Calculated properties

In the lab, Se0.5Te0.5 (alloy, P3121) shows an optical gap of 0.75 eV (approximate, nominal composition, optical absorption). Within r²SCAN+D3(BJ), TeSe (P1) is found to have a calculated band-gap energy of 0.65 eV.
carbon tet (C2/c) was studied in HSE06+D3, where its calculated band-gap energy equals 6.30 eV.
LaBiAl2O6 (P4/mmm) was studied in HSE06 hybrid DFT, where its calculated band-gap energy equals 4.31 eV.
Within HSE06 hybrid DFT, Ba3BiO (Pm-3m) is found to have a calculated band-gap energy of 0.00 eV.
Within DFT-LDA, InGa3Sb2As2 (P3m1) is found to have a calculated band-gap energy of 0.00 eV.
Within DFT (PBEsol), Am2O2BrCl (P4mm) (+1% (100) biaxial strain) (remark: doubtful) is found to have a calculated band-gap energy of 0.00 eV.
Bi2TaNbO8 (P2/c) (on the lattice of Bi2TaVO8) was studied in HSE06 hybrid DFT, where its calculated band-gap energy equals 3.82 eV.
Ag3HfBr7 (Cm) was studied in r2SCAN meta-GGA, where its calculated band-gap energy equals 2.68 eV.
NaCu7O4 (C2/m) was studied in DFT (PBEsol), where its calculated band-gap energy equals 0.91 eV.
Within v2-sregTM, YGa4 (P21/m) is found to have a calculated band-gap energy of 0.00 eV.
As measured, PbSe (phase not stated) has a band gap of 0.26 eV (300 K, thermal band gap). Within HSEsol, PbSe (I-43m) is found to have a calculated band-gap energy of 2.72 eV.
CaMgSn2P4 (I-4) was studied in EV93, where its calculated band-gap energy equals 1.72 eV.
Within r2SCAN meta-GGA, Sr2Pd2GeSi (P4mm) is found to have a calculated band-gap energy of 0.00 eV.
FePSe (Immm) was studied in HSE06 hybrid DFT, where its calculated band-gap energy equals 0.00 eV.
Within DD-RSH-CAM, Na2InBiBr6 (R3) is found to have a calculated band-gap energy of 3.19 eV.
Within r²SCANh, SrOsF6 (R-3m) (remark: doubtful) is found to have a calculated band-gap energy of 1.68 eV.